| compound | space group | system | functional | quadrupole coupling eQVzz/h of ²⁷Al [MHz] | net spin on the atom (in its Voronoi cell) [electrons] |
|---|---|---|---|---|---|
| wurtzite AlN | P6_3mc, hexagonal | C–Li defect pair (C_N–Li_Al), charge -2, spin 1/2, about C3v symmetry, nucleus: Al with 4 N at 1.87 to 1.90 Å, 4.25 Å from the atom with the most spin, mean of 6 alike | PBEsol on HSE06 geometries | 2.13 | 0.003 |
| sapphire (Al2O3) | - | C–Ga defect pair (C_Al–Ga_Al), charge +2, spin 1/2, about C1 symmetry, nucleus: Al with 5 O at 1.80 to 1.94 Å, 1.88 Å from the atom with the most spin | DD-PBE0 on HSE06 geometries | 5.58 | -0.004 |